Simulation summary

Substitutional mercury on the silicon site in zincblende GeSi (an ordered alloy, charge +1, spin 3/2, about Td symmetry, nucleus: Ge with 3 Si at 2.38 Å and 1 Hg at 2.59 Å, 2.59 Å from the atom with the most spin, mean of 4 alike) was studied in HSE06 (remark: the ground state is unsure; probably depends on the cell's size; sensitive to the k-mesh), where its net spin on the atom (in its Voronoi cell) equals 0.250 electrons, its net s spin on the atom (in its PAW sphere) equals 0.007 electrons, its net p spin on the atom (in its PAW sphere) equals 0.138 electrons and its net d spin on the atom (in its PAW sphere) equals 0.005 electrons.

Within r²SCAN+rVV10, non-polar orthorhombic (Pbcn) HfO2 with La on 6.25% of the cation sites and H on 3.12% of the anion sites (stress-free, one quasi-random Hf30La2O62H2 cell) is found to have a volume per cation site of 36.81 Å³.

In_Hf defect near the interface between amorphous HfO2 and the amorphous InGaZnO4 beneath it (site in the amorphous HfO2 film, 1.5 Å off interface 1, CN = 6 (O)) was studied in HSE06 (remark: one site in one model; shallow levels aren't counted; includes a wider rearrangement of the stack), where its stable charge with the Fermi level at the VBM of amorphous InGaZnO4 equals 1 e and its stable charge with the Fermi level at the CBM of amorphous InGaZnO4 equals -1 e.

Within ωB97X-D3(BJ), the homogeneous gas-phase protolytic reaction between ReF6 and N2H4 producing Re(NH2NH)F5 and HF (remark: spin-contaminated) is found to have a Re-N distance (new bond in the first product) of 2.01 Å, a Re-N Mayer bond order (new bond in the first product) of 0.96 and a Hirshfeld charge on the Re in the first product of 0.72 e.

Cl at the Σ17 (530)[001] symmetric tilt boundary in bcc W (W substitutional site, 0.6 Å off the boundary plane, 1 solute/0.88 nm²) was studied in r2SCAN (remark: this method missed its lab check), where its segregation energy from a substitutional site in bulk W (negative if bound) equals -2.80 eV.

a Si vacancy with added H near the interface of pseudomorphic Si0.5Ge0.5 on Si(001) (at a depth of 3.4 Å in the Si from interface 1) was studied in HSE06 (remark: one site in one model), where its net spin moment (charge state -1) equals 0.00 μB, its length of the H atom's shortest bond, to Si (charge state -1) equals 1.489 Å and its intrinsic atomic orbital (IAO) charge of the H atom (charge state -1) equals -0.09 e.

An O atom (bonded to 4 Zn at 1.96 to 2.00 Å) (the higher in coupling of 2 such) in amorphous oxide of Ga and Zn in the atomic ratio 1:5 (quenched, defect-free, sample ID 4) was studied in r²SCAN with semicore states (remark: such values missed their lab check; a learned potential made the glass; the sign means little, as η is near 1), where its quadrupole coupling C_Q of ¹⁷O equals -1.57 MHz.

Within transition-state theory on rev-vdW-DF2//r²SCAN+rVV10, the reaction C2H5* → H* + C2H4(g) (β-hydride elimination; the group's β H atom goes to a surface Sb atom that is bonded to its site) at two bonded surface atoms (Al-C2H5 and bare Sb) on otherwise uncovered (110) surface of AlSb (1.61 nm² supercell) (remark: not checked against measurements; the products lie above the transition state) is found to have a log10 of the rate constant of crossing the barrier in s⁻¹ (400 °C) of 0.5, a log10 of the rate constant of crossing the barrier in s⁻¹ (550 °C) of 2.8 and a log10 of the rate constant of crossing the barrier in s⁻¹ (700 °C) of 4.4.

the gas-phase ligand exchange SnHCl3 + BH3 → SnH2Cl2 + BH2Cl was studied in transition-state theory with Eckart tunneling on PBE0-D3(BJ)//ωB97X-D3(BJ) (remark: not checked against measurements; overstated, as the saddle lies below the reactants), where its log10 of the rate constant in cm³ molecule⁻¹ s⁻¹ (100 °C, high-pressure limit) equals -11.8, its log10 of the rate constant in cm³ molecule⁻¹ s⁻¹ (200 °C, high-pressure limit) equals -12.1, its log10 of the rate constant in cm³ molecule⁻¹ s⁻¹ (300 °C, high-pressure limit) equals -12.2 and its log10 of the rate constant in cm³ molecule⁻¹ s⁻¹ (400 °C, high-pressure limit) equals -12.3.

the reaction 7 Al(CH3CH(CH2)CH3)3(g) + ZrF4(g) → ZrAl3(s) + 4 Al(CH3CH(CH2)CH3)2F(g) + 13/2 CH3CH(CH3)CH3(g) + 13/2 CH3C(CH2)CH3(g) was studied in rev-vdW-DF2 (remark: this method missed its lab check, putting depositions too far uphill), where its electronic reaction energy equals -1.32 eV, its reaction free energy with each gas at 1 bar (200 °C) equals -8.26 eV, its reaction free energy with each gas at 1 bar (300 °C) equals -9.64 eV and its reaction free energy with each gas at 1 bar (400 °C) equals -10.99 eV.

An ordered monolayer of the amine C12H27N (R-NH2 → RNH2*, R = dodecyl) on clean rutile TiO2(110) slab was studied in rev-vdW-DF2 (remark: this kind of calculation missed its lab check; sensitive to the slab's thickness; at one density or more, not every molecule is bonded to the surface), where its packing density with the lowest energy per molecule (out of 2.61, 3.49 and 5.23) equals 2.61 molecules/nm².

Within HSE06 ΔSCF on r²SCAN geometries, substitutional lanthanum on the zirconium site complexed with a hydrogen interstitial defect in monoclinic O2Zr (charge -2, atom: Zr with 7 O at 1.99 to 2.33 Å and 1 H at 2.10 Å, 2.1 Å from the defect) (remark: such values missed their lab check, which had only other elements) is found to have a core-level Zr 3d binding-energy shift (relative to the perfect crystal) of -0.73 eV.

Within HSE06-D3(BJ)//r²SCAN+rVV10 with a ωB97M-V cluster correction, the etch step (*NH)SiF3 + HF(g) + H2O(g) → *NH2 + H2O(g) + SiF4(g) (HF breaking the last Si-N back bond, with H2O as the proton's relay) on hydroxylated α-cristobalite SiO2(101) (4.9 OH/nm², single silanols) (cell area 1.63 nm²) (remark: not checked against measurements; the reference surface relaxed to a lower form) is found to have a reaction energy (from the separated reactants to the separated products) of -0.47 eV and a reaction energy (from the separated reactants to the adsorbed products, before desorption) of -1.20 eV.

A vacancy of O next to a vacancy of Y in cubic Y2O3 (Ia-3) (charge -2, spin 1/2, on the Y site with 6 O at a mean 2.28 Å, about C1 symmetry, nucleus: O with 4 Y at 2.23 to 2.38 Å, 2.25 Å from the atom with the most spin) was studied in HSE06 (remark: the sign means little, as η is near 1), where its quadrupole coupling eQVzz/h of ¹⁷O equals -0.79 MHz and its field-gradient asymmetry η equals 0.92.

a C dangling bond (backed by three Si, a C adatom over a second-layer C) with P in place of the C near the interface of SiO2 on the polar faces of 4H-SiC (d = 0.4 Å into a-SiO2 from interface 1, 4H-SiC(0001) Si face / a-SiO2) was studied in r2SCAN (remark: one site in one model; not checked against measurements), where its passivation reaction energy (negative if exothermic) exchanging atoms with black P and graphite (Fermi level at mid-gap of 4H-SiC) equals -2.48 eV.

a shorted capacitor of tetragonal (P4mm) BaTiO3 (001) between Pt(001) electrodes (17 cation planes thick, ending in BaO, fcc Pt strained to fit the film, abrupt single-domain model, with Pb in place of all the outermost cations at its top interface, polarized toward the top interface, at the interface that the polarization points toward) was studied in r²SCAN+rVV10 (remark: not checked against measurements), where its areal density of contacts from the film's Pb to the electrode's Pt equals 6.4 per nm², its shortest length of contacts from the film's Pb to the electrode's Pt equals 2.67 Å and its mean length of contacts from the film's Pb to the electrode's Pt equals 2.67 Å.

S diffusion along the (10-12)[1-210] symmetric tilt grain boundary in hcp Ru was studied in r2SCAN (remark: this method missed its lab check), where its activation energy including any defect formation (along [1-210]) equals 1.65 eV, its activation energy including any defect formation (along [10-1-1]) equals 3.29 eV, its activation energy in the easiest direction minus the bulk's equals -1.34 eV and its activation energy in the easiest direction minus the bulk's, plus the segregation energy equals -2.80 eV.

Within DD-RSH-CAM, substitutional ruthenium on the aluminum site in AlAs8Ga7 (F-43m) (ordered phase of the alloy) (remark: spin-orbit coupling matters here, and is left out; less sure for a partly filled d or f shell) is found to have a transition level above valence band (+1/0) of 0.67 eV and a transition level below conduction band (+1/0) of 1.04 eV.

Within DD-PBE0 on HSE06 geometries, substitutional sulfur on the oxygen site complexed with substitutional titanium on the hafnium site in baddeleyite-type HfO2 (charge -1, spin 1/2, on the O site with 3 Hf at a mean 2.08 Å, about C1 symmetry, nucleus: Hf with 7 O at 2.04 to 2.25 Å, 3.24 Å from the atom with the most spin) (remark: hardly checked against measurements for such a metal; the isotropic part lacks core polarization) is found to have an isotropic ¹⁷⁷Hf hyperfine coupling a of 8.42 MHz and an axial ¹⁷⁷Hf hyperfine coupling b (A∥ = a + 2b) of -0.26 MHz.

Within r2SCAN, Si migration by the vacancy mechanism in ScAl (Pm-3m) (on Al's site, paired with a vacancy of Al, rich limits set by the pure elements or spontaneous vacancies, ignoring other compounds) (remark: this method missed its lab check; the whole cell distorts, so it may depend on the cell's size; an upper bound; diffusion in real samples may be far faster) is found to have an activation energy of diffusion with equilibrium vacancies (Sc-rich) of 2.93 eV and an activation energy of diffusion with equilibrium vacancies (Al-rich) of 3.91 eV.

Within optB88-vdW//rev-vdW-DF2, the reaction TiI4* → TiI3* + I* on Al-terminated γ-TiAl(110) precovered with 8.8 H per nm² (supercell area of 1.37 nm²) (remark: the same calculation in rev-vdW-DF2 missed its lab check on clean surfaces' barriers; it binds differently on the clean surface; DFT didn't follow the whole path; the clean surface's value is doubtful) is found to have an energy of the transition state less that on the clean surface, both relative to the gas of -1.68 eV.

Within one-shot HSE06 on r²SCAN+rVV10 orbitals and geometries, a free-standing (101) film of 6 cation layers cut from anatase (I41/amd) TiO2 (2×1 cell, bare, doped with 1 Y for Ti and 1 interstitial H per 39 Å² cell, dopants in the middle layers) (remark: not checked against measurements; the k-mesh can miss a band edge) is found to have an ionisation energy (face with the higher vacuum level) of 8.37 eV and an ionisation energy (face with the lower vacuum level) of 8.24 eV.

An In atom (bonded to 6 O; 2.58 Å from the defect) at interstitial H (charge -1; as a hydroxyl; nearest metals Zn at 2.3 Å, In at 2.6 Å, In at 2.6 Å, Zn at 2.9 Å and In at 3.0 Å) in amorphous InGaZnO_x (In/Ga/Zn molar ratio 4/1/1) was studied in r2SCAN (remark: not checked against measurements; a learned potential made the glass; it may ionize in a larger cell; metals trap two of the electrons, and in HSE06 such forms are almost never as stable as charge +1; without the cell's charged background, about 0.2 eV higher per unit of positive charge; with the core hole its sign may differ), where its initial-state In 1s binding-energy shift (relative to its element's mean in the defect-free film) equals -0.12 eV and its initial-state In 1s binding-energy shift (relative to the same atom without the defect) equals -0.06 eV.

Within ωB97M-V//r²SCAN+rVV10, the ligand transfer F* + B(NMe2)3 → NMe2* + BF(NMe2)2, which hands NMe2 to a top La atom (originally bonded to 9 F) on LaF3(0001) surface (1.33 nm² supercell) (remark: not checked against measurements; other bonds change too) is found to have a reaction energy (from the separated reactants to the separated products) of 1.20 eV, a reaction energy (from the separated reactants to the adsorbed products, before desorption) of 0.71 eV and a desorption energy of the gaseous product of 0.49 eV.

Within r²SCAN ΔSCF, the O atom (of those within 4 Å) whose 1s level changes most at an O vacancy holding one H (charge +1) in amorphous InGaZnO_x (In/Ga/Zn molar ratio 1/4/1) (remark: not checked against measurements; a learned potential made the glass; some sites include a lasting rearrangement of the glass) is found to have a scatter (1σ) of the core-level O 1s binding-energy shift (over 24 sites) of 0.47 eV.

Within RPBE//rev-vdW-DF2, Al(iPr-amd)I2/Ni2Al3(10-11) (Al-terminated) (iPr-amd: N,N'-diisopropylacetamidinate) (remark: the same calculation in rev-vdW-DF2 missed its lab check; some starts fell apart, so it may be short-lived) is found to have an adsorption energy (negative if bound) of 0.28 eV and a formation energy (against Al(s), CH4(g), NH3(g), HI(g) and H2(g)) of 5.47 eV.

An O atom (of a hydroxyl; neighbours In at 2.19 Å (which has 5 O), In at 2.28 Å (6 O), In at 2.32 Å (5 O); H at 0.978 Å; 0.98 Å from the defect) at interstitial H (charge -1; as a hydroxyl; nearest metals In at 2.4 Å, In at 2.7 Å, In at 2.7 Å, In at 3.3 Å and In at 3.4 Å) in amorphous oxide of In and Zn in the atomic ratio 2:1 was studied in LAK ΔSCF on r²SCAN geometries (remark: a learned potential made the glass; it may ionize in a larger cell; metals trap two of the electrons, and in HSE06 such forms are almost never as stable as charge +1; without the cell's charged background, about 0.2 eV higher per unit of positive charge), where its core-level O 1s binding-energy shift (relative to its element's mean in the defect-free film) equals 1.81 eV.

An F atom (bonded to C, and to Ti of the surface) of intact adsorbed octafluorocyclobutane on clean C54 TiSi2(001) surface (adsorbed at a surface density of 0.64 × 10¹⁴ per cm²) was studied in r²SCAN ΔSCF on r²SCAN+rVV10 geometries (remark: not checked against measurements; the thin slab distorts; the surface is metastable, as it has a lower form; at best metastable, as a reacted form is lower), where its core-level F 1s binding-energy shift (relative to F bonded to C in gaseous C4F8, after adding the adsorbate-free surface's work function) equals -2.16 eV, its initial-state part of the F 1s shift (relative to F bonded to C in gaseous C4F8, after adding the adsorbate-free surface's work function) equals 0.91 eV and its final-state (screening) part of the F 1s shift (relative to F bonded to C in gaseous C4F8, after adding the adsorbate-free surface's work function) equals -3.07 eV.

HF2⁻-induced splitting of the Nb–N bond in the oxidized niobium nitride surface model NbO(OH)2-NHNbO(OH)2 under aqueous conditions (3 additional explicit H₂O, etchant at 1 mol L⁻¹, path starting with binding of the new group at the metal center) was studied in ωB97M-V/SMD//B3LYP-D4 (remark: this method missed its lab check; the vibrations don't confirm a saddle; includes the metal's uptake of water; the metal may hold too few waters; forms with a further bridge, which can be much lower, were left out), where its electronic energy of the third transition state relative to the separated reactants (Nb-N breaks) equals -188.1 kJ/mol.

Within r²SCAN+rVV10//rev-vdW-DF2, the reaction Mo((CH3)3CN)2(N(CH3)2)2* + H* → Mo((CH3)3CN)2(N(CH3)2)* + HN(CH3)2* on Si-terminated Mo5Si3(110) (remark: this method puts whole depositions too far uphill) is found to have a reaction energy (each species adsorbed separately) of -0.56 eV.

The sulfur–vacancy pair in diamond-cubic Ge (at the measured lattice, charge 0, atom: Ge with 1 S at 2.42 Å and 3 Ge at 2.45 to 2.48 Å, 2.4 Å from the defect) was studied in r2SCAN (remark: the ground state's spin is unsure), where its Bader charge of Ge (ground state) equals 0.25 e and its change in the Bader charge of Ge (from the perfect crystal) equals 0.25 e.

Os on Al's site in α-Al2O3 (R-3c) (charge +3, spin 1, about C1 symmetry, nucleus: Al with 6 O at 1.78 to 2.17 Å, 2.92 Å from the atom with the most spin) was studied in DD-PBE0 on HSE06 geometries (remark: the isotropic part lacks core polarization), where its isotropic ²⁷Al hyperfine coupling a equals 5.79 MHz and its axial ²⁷Al hyperfine coupling b (A∥ = a + 2b) equals 1.11 MHz.